First-principles data

Formula & Symmetry & Functional & Remark & ΔH_mix relative to BaPbHf2O6 (Fm-3m) and BaPbZr2O6 (Fm-3m) [meV atom⁻¹] \\
\hline
Ba2Pb2Hf3ZrO12 & P-4m2 & DFT-HSE06 & doubtful: the cell and its end members may not have kept one structure & -0.029 \\